Simulation summary

compound	symmetry	case	theory	remark	result
Cu	Fm-3m, No. 225	cleavage along a (111) plane doped with Mo at Cu sites, Mo coverage 4.52 atoms nm⁻² or 1 per 4 primitive 1×1 cells, no net cell charge, cleavage through a 2.06 Å interlayer gap	RPBE on rescaled r2SCAN geometries	not checked against measurements	energy per unit cross-sectional area to cleave into two relaxed surfaces 2.43 J m⁻²
interfacial P in the Cu(111)/SiO2(0001) coincidence interface (crystalline SiO2, α-quartz structure, O-terminated)	-	one solute per 0.66 nm² of interface, lattice-matched at 4:1 surface cells with a 0° twist, mismatch strain of 2.8% and 2.8% taken up by SiO2	r²SCAN	not checked against measurements; an idealized interface, with no sites tried inside the SiO2	segregation energy at the preferred site with respect to the substitutional position in bulk Cu (negative = exothermic) -0.99 eV
P impurity at the bcc Mo Σ5 (310)[001] symmetric tilt GB	-	interstitial solute, N/A = 3.19 nm⁻²	r²SCAN	the solute changed the boundary's structure	nearest-neighbor P-Mo distance (shortest) 2.42 Å; Bader charge on the phosphorus solute -1.31 e; change in grain boundary normal expansion with respect to the clean boundary 0.31 Å
amorphous indium zinc oxide with an atomic In:Zn ratio of 1:1	-	In atom (bonded to 5 O; 3.95 Å from the defect) at interstitial H (charge -1; as a hydroxyl; nearest metals Zn at 2.5 Å, Zn at 2.6 Å, Zn at 2.7 Å, In at 2.8 Å and Zn at 3.0 Å)	r²SCAN	such values missed their lab check, which had only other elements; a learned potential made the glass; it may ionize in a larger cell; metals trap two of the electrons, and in HSE06 such forms are almost never as stable as charge +1; includes a lasting rearrangement of the glass	C_Q (e²qQ/h) of ¹¹⁵In -201 MHz; asymmetry parameter of the nuclear quadrupole interaction 0.68
β-N4Si3	P63/m, No. 176	C_N-Al_Si associate, charge +1, spin 1/2, on the N site with 3 Si at a mean 1.73 Å, about C1 symmetry, nucleus: Si with 4 N at 1.70 to 1.90 Å, 2.72 Å from the atom with the most spin	r2SCAN on HSE06 geometries	-	atomic spin population (Voronoi partitioning) 0.009 electrons
bare RuAl(110)	-	N atom (in C5H16NSi2; bonded to H and 2 Si, and to Ru of the surface) of reacted SiMe3(NHSiMe3) (split into C5H16NSi2 (on Ru) and CH3 (on Ru)), coverage 1.00 per nm²	r2SCAN ΔSCF on r2SCAN+rVV10 geometries	its lab check passed, but had no case like this; other products may be lower	N 1s core-level binding energy relative to EF (calibrated against one experimental peak) 397.96 eV
Ru(0001) (clean surface)	-	reaction [C6H6N]* + Ru(cymene)(chd) → [C6H6N]Ru(cymene)* + chd (Ru(cymene)(chd) = (1,3-cyclohexadiene)(p-cymene)ruthenium) at a full inhibitor layer of aniline (bound by aniline → C6H6N* + ½ H2; 1.9 per nm²), less one molecule per cell,, 1.57 nm² surface unit cell	rev-vdW-DF2//r2SCAN+rVV10	not checked against measurements	reaction energy from the separated reactants to the adsorbed products -1.33 eV
LaNi5P3	Cmcm	r2SCAN structure, axes a < c < b	LAK + Boltzmann transport with a constant mean free path	not checked against measurements	transverse orbital magnetoresistance Δρ/ρ at Bλ = 100 T nm (averaged over three axes) 2.1 %; transverse orbital magnetoresistance Δρ/ρ at Bλ = 1000 T nm (averaged over three axes) 42 %; orbital LMR at B × MFP = 100 T nm (mean of three axes) 0.80 %; orbital LMR at B × MFP = 1000 T nm (mean of three axes) 13 %
Ru2Si	Pnma, No. 62	unsupported nanowire of diameter 0.45 nm with its axis along [010], made, modeled as a periodic Ru3Si2 cell of 5 atoms	RPBE on rescaled r2SCAN geometries	-	highest atom-resolved magnetic moment 1.02 μ_B; minimum atomic magnetic moment m_min (negative when opposite to the largest moment) 0.00 μ_B; Σμ_i over all atoms in the 5-atom cell 1.34 μ_B
tBuCOOH adsorbed on bare β-Mo2N(001)	-	coverage 0.69 per nm², intact	r2SCAN+rVV10	the surface is metastable, as it has a lower form	surface deformation energy 0.33 eV; E(adsorbate in adsorbed geometry) − E(relaxed free adsorbate) 3.44 eV; interaction energy between the deformed adsorbate and the deformed surface -5.88 eV; nonlocal vdW term of the adsorption energy -0.62 eV
anatase polymorph of TiO2 doped substitutionally with 1 Er (for Ti) and interstitially with 1 H per 8 formula units	-	minimum-energy configuration among those examined, no residual stress, sp. gr. P1, anatase parent-cell axes (a ≤ b), monodomain at constant strain and 0 K	LDA	the same calculation in r2SCAN+rVV10 missed its lab check; functionals disagree over twofold along one direction; functionals disagree on whether it's polar; the cell is polar, so this may be a frozen ferroelectric's response	avg. static dielectric constant κ 35.1; static dielectric constant ε0 in the a direction 35.5; static relative permittivity along the b axis 46.5; zero-frequency relative permittivity for E ∥ c 23.2
NMe3 adsorbed on amorphous Si2N2O with 1.7 NH2, 3.4 OH and 3.4 NH per nm²	-	coverage 0.85 per nm², intact	rev-vdW-DF2//r2SCAN+rVV10	not checked against measurements; one small patch, and a learned potential made the glass; the surface is metastable, as it has a lower form	adsorption energy (negative if bound) -0.61 eV
pair of neutral Mg and Sb atoms in vacuum	-	positive sign corresponds to δ+ on Sb, lowest electronic state obtained	scalar-relativistic r2SCAN	the basis may hold a barely bound electron too tightly	net electric dipole at a pair distance of 0.4 Å 0.02 D
adsorbed Ir monomer on clean NiSi(010) (Miller indices referred to the Pnma cell with shortest edge b)	-	-	RPBE	the same calculation in r2SCAN+rVV10 missed its lab check on barriers; the adatom is metastable, as it's lower once it enters or rearranges the surface; probably depends on the cell's size; the thin slab distorts; the surface is metastable, as it has a lower form	hopping barrier along the easiest diffusion direction 1.602 eV; hopping diffusion barrier along the second easiest direction 2.886 eV
anti-CdI2-type CTa2	-	DFT-r2SCAN optimised crystal structure	LAK + Boltzmann transport with a constant relaxation time	the same calculation in r2SCAN missed its lab check on Hall coefficients for a constant mean free path	weak-field ordinary Hall coefficient at 295 K with the magnetic field along the a axis -21.3 ×10⁻¹⁰ m³/C; normal Hall coefficient at 295 K in a weak magnetic field parallel to c (negative for n-type conduction) -14.3 ×10⁻¹⁰ m³/C; ordinary Hall effect (OHE) coefficient averaged over orientations at 295 K (weak field, negative for electrons) -19.0 ×10⁻¹⁰ m³/C
gaseous AsOCl⁻	-	doublet, anion of: chlorooxoarsenic	ωB97X-D3(BJ)	-	zero-point vibrational energy (ZPVE) 0.088 eV
wurtzite GaN	-	Mn_Ga, total magnetic moment 3 μB for q = +1 and 4 μB for q = 0	HSE06	-	(0/+) CTL above the VBM 0.87 eV; (0/+) CTL below the CBM 2.34 eV
Al/Co-terminated CoAl(110): Al(Me-amd)(C2H5)2* -> Al(C2H5)2* + Me-amd*	-	Me-amd: N,N'-dimethylacetamidinate	r2SCAN+rVV10//rev-vdW-DF2	the same calculation in rev-vdW-DF2 missed its lab check; the slab's lower magnetic state isn't used	ETS − EIS, with the adsorbed reactant as initial state 0.14 eV; transition-state energy relative to the gas-phase reactant -2.06 eV
monoclinic HfO2	-	Mn_Hf, charge 0, spin 3/2, about C1 symmetry, nucleus: O with 1 Mn at 1.86 Å and 2 Hf at 2.08 to 2.09 Å, 1.86 Å from the atom with the most spin	HSE06	-	¹⁷O principal hyperfine coupling constant (smallest in magnitude) -3.55 MHz; principal component of A(¹⁷O) with the second-largest magnitude -7.36 MHz; largest-magnitude principal value of the ¹⁷O hyperfine tensor 13.7 MHz; A_iso^core(¹⁷O) -2.93 MHz
pair of neutral Rh and Tl atoms in vacuum	-	lowest state identified, spin-unrestricted SCF	scalar-relativistic Hartree-Fock	unlike r2SCAN's	net unpaired electron count at an internuclear distance of 1.8 Å 2; net unpaired electron count at an internuclear distance of 2 Å 2
Ir	Fm-3m, No. 225	F interstitial migration, F2 pressure of 1 bar, dilute limit assumed, compound phases excluded	r2SCAN + harmonic transition-state theory	not checked against measurements	log₁₀ of the permeability Φ (atoms m⁻¹ s⁻¹) at 100 °C -58.2; log₁₀ of the permeability Φ (atoms m⁻¹ s⁻¹) at 400 °C -24.1; log₁₀ of the permeability Φ (atoms m⁻¹ s⁻¹) at 800 °C -8.2
AlClF2_ads → AlClF_ads + F_ads on aluminum-terminated Al3Ti(110)	-	-	RPBE//rev-vdW-DF2	-	ETS − EIS, with the adsorbed reactant as initial state 0.59 eV; transition-state energy relative to the gas-phase reactant -0.93 eV
O vacancy with added H and F near the a-SiO2/a-InGaZnO4 interface (model 2)	-	a-InGaZnO4 side of interface 1, d = 1.2 Å	r²SCAN	one site in one model; the defect moves or rebonds away from this site; a nearby site is lower; a lower structure may be missing; not checked against measurements	binding energy (positive if bound) relative to a free H atom and a free F atom (charge +2 before and after) 8.06 eV; binding energy (positive if bound) relative to a free H atom and a free F atom (Fermi level at the VBM of amorphous InGaZnO4) 8.06 eV; binding energy (positive if bound) relative to a free H atom and a free F atom (Fermi level at mid-gap of amorphous InGaZnO4) 8.06 eV; binding energy (positive if bound) relative to a free H atom and a free F atom (Fermi level at the CBM of amorphous InGaZnO4) 8.06 eV
an O vacancy near the interface of amorphous HfO2 on amorphous In3GaZn2O8	-	6.4 Å into the amorphous In3GaZn2O8 from interface 1, total charge +1, reaction: H in the O vacancy → the vacancy + H on a nearby anion	r2SCAN + harmonic transition-state theory	one path at one site in one model; only H's modes are counted; no tunnelling; not checked against measurements	forward H/D kinetic isotope effect at 125 °C 1.9; forward H/D kinetic isotope effect at 400 °C 1.6; deuterium kinetic isotope effect (kH/kD) for the backward reaction at 125 °C 4.3; deuterium kinetic isotope effect (kH/kD) for the backward reaction at 400 °C 2.5